| formula | space group | case | theory | remark | lowest stable charge [e] |
|---|---|---|---|---|---|
| monoclinic HfO2 | P21/c | Al on Hf's site next to In on Hf's site | HSE06 | shallow levels aren't counted | -2 |
| alpha-quartz germanium dioxide | - | N on the O site neighboring N on the O site | HSE06 | shallow levels aren't counted | -2 |